Computed values

NaCaScF6 (P3), no spin by r2SCAN meta-GGA -> cell volume per atom 11.2 Å³/atom
Pd5Pb8 (Pm-3m) by r2SCAN meta-GGA -> cell volume per atom 24.2 Å³/atom
AlNbO4 (I41md) by r2SCAN meta-GGA -> cell volume per atom 10.3 Å³/atom
NaGeP (P63mc) by r2SCAN meta-GGA -> cell volume per atom 21.5 Å³/atom